According to DFT-PBEsol, N interstitial at the (103)[010] symmetric tilt GB in C11b WSi₂ (one solute atom per 1.00 nm²) (remark: not checked against measurements) has a Rice-Wang ΔW_sep per solute, no solute migration to a better surface site after cleavage (< 0 embrittling) of -2.71 eV. According to RPBE, Mg segregated at the Σ7 (21-30)[0001] symmetric tilt grain boundary in hcp Ru (one solute atom per 0.61 nm²) (remark: only its sign in r2SCAN was checked against measurements; the host has moments that may be an artifact) has a change in Griffith work of interfacial separation per solute atom (Rice-Wang, negative if embrittling), solute at the energetically preferred site on either fracture surface of -0.63 eV. At the DFT-r2SCAN level, As substituting for Si at the coincidence interface of C54 TiSi2(001) with Ta-terminated WC-type TaN(0001) (one solute atom per 1.38 nm², matched at 7:19 surface cells, rotated by 4.2°, TaN strained by -1.2% and -1.8%, with a the shortest axis and c the longest) (remark: this method missed its lab check; an idealized interface, with no sites tried inside the TaN; the host has moments that may be an artifact; the conductor would break within itself first) shows a solute-induced change in the work of separation per solute atom in the Rice-Wang model, solute on the TiSi₂ side after fracture (negative = embrittling) of -0.48 eV and a segregation-induced change in W_sep per unit area (solute staying on the TiSi₂ fracture surface) of -0.06 J/m². At the DFT-PBEsol level, Si in the symmetric tilt Σ3(112)/[1-10] GB of fcc Cu (one solute atom per 0.63 nm²) (remark: only its sign in r2SCAN was checked against measurements) shows a Rice-Wang ΔW_sep per solute, no solute migration to a better surface site after cleavage (< 0 embrittling) of -0.22 eV. At the RPBE level, bcc Mo Σ5 (210)[001] symmetrical tilt grain boundary with Ag impurity (one solute atom per 0.89 nm²) (remark: only its sign in r2SCAN was checked against measurements) shows a change in Griffith work of interfacial separation per solute atom (Rice-Wang, negative if embrittling), solute at the energetically preferred site on either fracture surface of -1.60 eV. According to DFT-r2SCAN, Zn-doped Cu(111)/bcc Ta(110) coincidence interface (one solute atom per 0.78 nm², matched at 14:10 surface cells, rotated by 10.2°, Ta strained by 3.1% and -2.7%) (remark: this method missed its lab check; an idealized interface, with no sites tried inside the Ta; the conductor would break within itself first) has a solute-induced change in the work of separation per solute atom in the Rice-Wang model, solute on the Ta side after fracture (negative = embrittling) of 0.10 eV and a segregation-induced change in ideal work of fracture per unit area, solute ending up on the Ta fracture surface of 0.02 J/m². According to DFT-PBEsol, B at the Σ11 (113)[1-10] symmetric tilt grain boundary in fcc Ir (one solute atom per 0.86 nm²) (remark: only its sign in r2SCAN was checked against measurements) has a change in Griffith work of interfacial separation per solute atom (Rice-Wang, negative if embrittling), solute at the energetically preferred site on either fracture surface of -0.84 eV. According to DFT-PBEsol, interstitial N at the coincidence interface of Si-terminated CoSi2(111) with N-terminated WC-type TaN(0001) (one solute atom per 0.86 nm², matched at 7:12 surface cells, rotated by 10.9°, TaN strained by -2.2% and -2.2%) (remark: the same calculation in r2SCAN missed its lab check; an idealized interface, with no sites tried inside the TaN; a lower structure may exist; the clean interface may be only metastable; the conductor would break within itself first; the fracture surfaces are metastable) has a solute-induced change in the work of separation per solute atom in the Rice-Wang model, solute on the CoSi₂ side after fracture (negative = embrittling) of 0.94 eV. According to DFT-PBEsol, S replacing Ru at the Σ9 (221) symmetric tilt boundary about [1-10] in CsCl-type RuAl (one solute atom per 0.80 nm²) (remark: not checked against measurements) has a change in Griffith work of interfacial separation per solute atom (Rice-Wang, negative if embrittling), solute at the energetically preferred site on either fracture surface of -2.94 eV. At the RPBE level, N located at the Σ5 (001) twist grain boundary of fcc Rh (one solute atom per 0.72 nm²) (remark: only its sign in r2SCAN was checked against measurements) shows a change in Griffith work of interfacial separation per solute atom (Rice-Wang, negative if embrittling), solute at the energetically preferred site on either fracture surface of -1.45 eV. According to RPBE, Ta at the coincidence interface of Cu(111) with N-terminated WC-type TaN(0001) (one solute atom per 0.66 nm², matched at 4:3 surface cells, rotated by 30°, TaN strained by -0.6% and -0.6%) (remark: the same calculation in r2SCAN missed its lab check; an idealized interface, with no sites tried inside the TaN; the two sides sheared, so it depends on the coverage; the fracture surfaces are metastable) has a solute-induced change in the work of separation per solute atom in the Rice-Wang model, solute on the Cu side after fracture (negative = embrittling) of 3.01 eV. At the DFT-r2SCAN level, Ru on the Si site at the (110) twin boundary in MnP-type NiSi (one solute atom per 0.68 nm²) (remark: not checked against measurements; a lower, rearranged form isn't counted; the fracture surfaces are metastable) shows a change in Griffith work of interfacial separation per solute atom (Rice-Wang, negative if embrittling), solute at the energetically preferred site on either fracture surface of -0.81 eV, a ΔW_sep (solute at its lowest-energy fracture-surface site) of -0.19 J/m² and an E_seg^FS (substitutional in bulk NiSi → lowest-energy site on either fracture surface, negative = bound) of -2.01 eV. According to RPBE, interfacial Th in the Ir(111)/N-TaN(0001) coincidence interface (N-terminated TaN, WC structure type) (one solute atom per 1.02 nm², matched at 16:13 surface cells, rotated by 13.9°, TaN strained by 2.7% and 2.7%) (remark: the same calculation in r2SCAN missed its lab check; an idealized interface, with no sites tried inside the TaN; the fracture surfaces are metastable) has a solute-induced change in the work of separation per solute atom in the Rice-Wang model, solute on the Ir side after fracture (negative = embrittling) of -0.19 eV. At the RPBE level, fluorine at the coincidence-lattice interface of rhodium (111) with the titanium-terminated (111) face of TiN (one solute atom per 1.00 nm², matched at 16:13 surface cells, rotated by 13.9°, TiN strained by -0.4% and -0.4%) (remark: the same calculation in r2SCAN missed its lab check; an idealized interface, with no sites tried inside the TiN; the conductor would break within itself first) shows a solute-induced change in the work of separation per solute atom in the Rice-Wang model, solute on the Rh side after fracture (negative = embrittling) of -1.59 eV. At the DFT-PBEsol level, As substituting for Si at the coincidence interface of tetragonal MoSi2(110) with β-Si3N4(0001) (one solute atom per 0.53 nm², matched at 3:1 surface cells, rotated by 29.9°, Si3N4 strained by 3.1% and 2.8%) (remark: the same calculation in r2SCAN missed its lab check; an idealized interface, with no sites tried inside the Si3N4; the fracture surfaces are metastable) shows a solute-induced change in the work of separation per solute atom in the Rice-Wang model, solute on the MoSi₂ side after fracture (negative = embrittling) of 0.12 eV. At the RPBE level, B at the coincidence interface of Mo(110) with N-terminated TiN(111) (one solute atom per 0.98 nm², matched at 14:13 surface cells, rotated by 0.8°, TiN strained by 0.2% and -2.7%) (remark: the same calculation in r2SCAN missed its lab check; an idealized interface, with no sites tried inside the TiN; the fracture surfaces are metastable) shows a solute-induced change in the work of separation per solute atom in the Rice-Wang model, solute on the Mo side after fracture (negative = embrittling) of -1.00 eV. According to RPBE, an atom of arsenic in place of silicon at the coincidence boundary between the Si-terminated (111) face of CoSi₂ and (0001)-oriented β-Si₃N₄ (one solute atom per 0.49 nm², matched at 4:1 surface cells, rotated by 0°, Si3N4 strained by -1.2% and -1.2%) (remark: the same calculation in r2SCAN missed its lab check; an idealized interface, with no sites tried inside the Si3N4; the fracture surfaces are metastable) has a solute-induced change in the work of separation per solute atom in the Rice-Wang model, solute on the CoSi₂ side after fracture (negative = embrittling) of -1.31 eV. At the RPBE level, C dopant in an interstitial position at the Σ5 [001](310) symmetric tilt grain boundary in NiAl of CsCl type (one solute atom per 0.78 nm²) (remark: not checked against measurements) shows a change in Griffith work of interfacial separation per solute atom (Rice-Wang, negative if embrittling), solute at the energetically preferred site on either fracture surface of -0.63 eV. According to DFT-r2SCAN, Sn_Si at the Σ11 (113)[1-10] symmetric tilt grain boundary in CaF2-type CoSi₂ (one solute atom per 0.94 nm²) (remark: not checked against measurements; the host has moments that may be an artifact; the fracture surfaces are metastable) has a Rice-Wang ΔW_sep per solute, no solute migration to a better surface site after cleavage (< 0 embrittling) of -0.76 eV, a change in the Griffith work of interfacial separation due to the solute (solute left at the site where cleavage finds it) of -0.13 J/m² and an E_seg^FS (substitutional in bulk CoSi₂ → as-cleaved surface site, negative = bound) of -1.71 eV. According to RPBE, F at the Ir(111)/TiN(001) coincidence interface (one solute atom per 1.02 nm², matched at 16:11 surface cells, rotated by 4.3°, TiN strained by 3.6% and 0.3%) (remark: the same calculation in r2SCAN missed its lab check; an idealized interface, with no sites tried inside the TiN) has a solute-induced change in the work of separation per solute atom in the Rice-Wang model, solute on the Ir side after fracture (negative = embrittling) of -1.77 eV. At the RPBE level, bcc W Σ5 (310)[001] symmetrical tilt grain boundary with F impurity (one solute atom per 0.79 nm²) (remark: only its sign in r2SCAN was checked against measurements) shows a change in Griffith work of interfacial separation per solute atom (Rice-Wang, negative if embrittling), solute at the energetically preferred site on either fracture surface of -4.47 eV. At the DFT-r2SCAN level, N at the coincidence interface of Rh(111) with N-terminated wurtzite AlN(000-1) (one solute atom per 0.75 nm², matched at 4:3 surface cells, rotated by 30°, AlN strained by -0.1% and -0.1%) (remark: this method missed its lab check; an idealized interface, with no sites tried inside the AlN; includes a transfer of charge that parted faces wouldn't have) shows a solute-induced change in the work of separation per solute atom in the Rice-Wang model, solute on the AlN side after fracture (negative = embrittling) of -0.99 eV and a segregation-induced change in W_sep per unit area (solute staying on the AlN fracture surface) of -0.21 J/m².